Simulation summary

Q: What does PBEsol ΔSCF on r2SCAN+rVV10 geometries give for a surface F atom (bonded to Hf; accepting an H bond from N; 1.6 Å below the adsorbate-free surface's top heavy atom) beside intact adsorbed NH3 on F-terminated amorphous HfO₂ (6.7 F nm⁻²) (surface coverage 0.84 nm⁻²) (remark: its lab check passed, but had no case like this; one small patch, and a learned potential made the glass; the surface is metastable, as it has a lower form; a bond of the surface opens)?
A: The F 1s core ionization energy (relative to the vacuum level of the surface with no adsorbate, calibrated using one experimental peak) is 690.53 eV.